Simulation summary

trigonal WMoSe3Te (space group No. 156), -3.6% biaxial strain in the (0001) plane by r2SCAN+D3(BJ) → electron effective mass m* 0.51 mₑ
BaSrHf2O6 (space group P4/mmm), +1.6% biaxial strain in the (110) plane by PBEsol → electron effective mass m* 0.46 mₑ
monoclinic SnGe4Te5 (space group No. 8), +2.4% biaxial strain in the (001) plane by GLLB-SC → electron effective mass m* 0.22 mₑ
rhombohedral B2Al3P4As (space group No. 160) by r2SCAN → electron effective mass m* 0.38 mₑ
half-Heusler TiNiSi by PBEsol → electron effective mass m* 0.84 mₑ
trigonal scandium gallium oxide ScGa3O6 (space group No. 164) by PBEsol → electron effective mass m* 0.28 mₑ
Be3CS (space group P3m1) by LDA (remark: doubtful) → electron effective mass m* 0.37 mₑ
trigonal CdMgSSe (space group No. 156), +0.5% uniaxial strain along [1-100] by PBE → electron effective mass m* 0.16 mₑ
monoclinic indium scandium oxide InScO3 (space group No. 12) by PBEsol → electron effective mass m* 0.41 mₑ
orthorhombic bismuth niobate, +1.5% shear strain between [100] and [010] by PBEsol → electron effective mass m* 0.97 mₑ
beta-quartz silica, +1% uniaxial strain along [0001] by r2SCAN → electron effective mass m* 0.52 mₑ [expt.: SiO2 (amorphous): electron mass = 0.5 m_e (film, tunnelling effective mass, thermally grown thin oxide, Fowler-Nordheim tunnelling)]
orthorhombic strontium tin titanium oxide Sr2SnTiO6 (space group No. 25) by r2SCAN (remark: doubtful) → electron effective mass m* 1.08 mₑ
orthorhombic GaAl2BAs4 (space group No. 25) by LDA → electron effective mass m* 0.42 mₑ
monoclinic indium gallium oxide InGa3O6 (space group No. 8), -3% biaxial strain in the (010) plane, other dimensions held by LDA → electron effective mass m* 0.22 mₑ
HfSnC2 (space group P3m1) by PBE → electron effective mass m* 0.54 mₑ
Zn3MoN4 (space group P21) by GLLB-SC (remark: doubtful) → electron effective mass m* 1.48 mₑ
orthorhombic chromium scandium fluoride CrScF5 (space group No. 71) by RPBE (remark: doubtful: the gap is so narrow that the bands may be inverted) → electron effective mass m* 1.76 mₑ
tetragonal AlB3N4 (space group No. 115), +1.5% biaxial strain in the (110) plane by GFN1-xTB (tight binding) → electron effective mass m* 1.79 mₑ
tetragonal cadmium mercury sulfide Cd2HgS3 (space group No. 119) by PBEsol → electron effective mass m* 0.06 mₑ
rock salt strontium telluride (space group No. 225) by PBE → electron effective mass m* 0.35 mₑ
monoclinic scandium aluminum nitride Sc2AlN3 (space group No. 12) by PBEsol → electron effective mass m* 0.20 mₑ
GeSb2S4 (space group R3m), -0.5% uniaxial strain along [0001] by r2SCAN+rVV10 (remark: doubtful: the gap is so narrow that the bands may be inverted) → electron effective mass m* 0.29 mₑ
rhombohedral potassium cadmium phosphide K4CdP2 (space group No. 166), -1.6% uniaxial strain along [11-20] by r2SCAN → electron effective mass m* 0.29 mₑ
BaSrZr2O6 (space group P4/mmm) by BLYP → electron effective mass m* 0.54 mₑ